DFT results

Within GGA-PBEsol, MoFe3Co in P1 (remark: doubtful: the cell and its end members may not have kept one structure) is found to have an energy relative to the composition-weighted average of MoFe4 and MoCo4 in their I4/m forms of 30.89 meV atom⁻¹.